Simulation summary

When TiNbCP (space group P63mc) is calculated with r²SCAN, the average Bader charge of Ti is 1.63 e, the average Bader charge of Nb is 1.57 e, the average Bader charge of C is -1.91 e and the average Bader charge of P is -1.29 e.

When MgHgSe2 (space group P3m1) is calculated with r²SCAN+rVV10, the average Bader charge of Mg is 1.65 e, the average Bader charge of Hg is 0.44 e and the average Bader charge of Se is -1.04 e.

When tetragonal Pt4Cu3Al (space group I4/mmm, no. 139) is calculated with r²SCAN, the CIE L* is 80, the a* is 1, the colour coordinate b* is 2 and the CIELAB chroma C* is 2.

When tetragonal LaPt2GaAl (space group P4/nmm, no. 129) is calculated with r²SCAN, the optical absorption per unit volume of a small spherical particle in water between 400 and 700 nm is 24 μm²/μm³ and the optical absorption per unit volume of a small spherical particle in water between 700 and 1350 nm is 5.7 μm²/μm³.

When Cu2ZrSn2S5 (space group C2/m) is calculated with r²SCAN, the mean atomic volume is 20.6 Å³ per atom.

When hexagonal CsK2(O2)3 (space group P6/mmm, no. 191) is calculated with r²SCAN, the conduction-band density-of-states effective mass is 6.6 mₑ, the conduction band effective density of states Nc at 300 K is 4.2e+20 cm^-3, the spacing of the two lowest conduction bands in the spin channel of the CBM is 0.34 eV, the effective mass (holes) is 6.6 mₑ, the DOS effective mass m*_DOS (holes) is 5.6 mₑ and the effective valence band density of states (300 K) is 3.4e+20 cm^-3.

When monoclinic Ca2Ir2InAl3 (space group Cm, no. 8) is calculated with r²SCAN, the average Bader charge of Ca is 1.39 e, the average Bader charge of Ir is -3.48 e, the average Bader charge of In is -0.07 e and the average Bader charge of Al is 1.42 e.

When AuCm3O6 (space group P-1) is calculated with r²SCAN shifted to the HSE06 gap, the long-wavelength refractive index is 2.27, the high-frequency relative permittivity is 5.15, the RI at 589 nm is 2.37, the long-wavelength refractive-index anisotropy is 0.287, the birefringence value (Δn) at λ = 589 nm is 0.371 and the Abbe value is 13.

We ran HSE06 on triclinic RbAg2TeBr8 (space group P-1, no. 2) and found that its maximum absolute local magnetic moment on Br (atomic-sphere integration) is 0.25 Bohr magnetons and its maximum absolute local magnetic moment on Ag (atomic-sphere integration) is 0.12 Bohr magnetons.

When triclinic LiSrAl3N4 (strontium lithium nitridoaluminate) (space group P-1, no. 2) is calculated with r²SCAN, the ΔE(VB1–VB2) is 0.16 eV.

We ran r²SCAN on orthorhombic CaPd4B (space group Pnma, no. 62) and found that its mean atomic volume is 16.1 Å³ per atom.

When cubic CaCd3F8 (space group Pm-3m, no. 221) is calculated with r²SCAN, the average Bader volume of Ca is 11.2 Å^3, the average Bader volume of Cd is 13.7 Å^3 and the average Bader volume of F is 13.2 Å^3.

We ran r²SCAN+U on Mg14CoCrO16 (space group Pmmm) and found that its DOS at the Fermi level is 0.050 per eV per atom.

We ran r²SCAN+rVV10 on monoclinic KTlGeSe3 (space group C2/m, no. 12) and found that its formation energy from the elements is -0.72 eV atom⁻¹.

We ran r²SCAN on orthorhombic Sc6Ni2Au (space group Immm, no. 71) and found that its worst-axis ρ0λ is 32.4 ×10⁻¹⁶ Ω m².

When orthorhombic LaPd7Cu5 (space group Imm2, no. 44) is calculated with r²SCAN (remark: metallic, and in good metals electrons carry most of the heat), the K/μ is 2.99, the speed of longitudinal sound waves is 4.61 km/s, the shear wave velocity is 2.22 km/s, the mean acoustic wave velocity is 2.49 km/s, the Debye temperature is 301 K and the κ_min is 0.83 W/(m·K).